DFT results

TlCuNpTe3 (space group Cmcm, #63) by r2SCAN+rVV10 shifted to the HSE06 gap -> calculated offset of the absorption onset above the band gap 0.29 eV, photon energy at which the direct absorption coefficient reaches 10 μm⁻¹ 1.52 eV, absorption coefficient at 589 nm from direct transitions 24 per μm, ideal solar conversion efficiency of a 0.5 micron thick PV cell without phonon-assisted absorption 24.5 %
Pb3CdCl8 (space group C222, #21) by HSE06 -> calculated direct band gap 3.61 eV, calculated energy gap including spin-orbit interaction 2.74 eV, calculated minimum direct band gap with spin-orbit coupling 2.75 eV